Computed values

Calculations on In on Si's site next to interstitial O in diamond cubic Si (Fd-3m) (charge 0, spin 1/2, about Cs symmetry, nucleus: Si with 1 O at 1.62 Å, 2 Si at 2.30 Å and 1 In at 2.65 Å, with the most spin) with DD-PBE0 on HSE06 geometries (remark: the isotropic part lacks core polarization) yield an isotropic ²⁹Si hyperfine coupling a of -94.9 MHz and an axial ²⁹Si hyperfine coupling b (A∥ = a + 2b) of -32.6 MHz.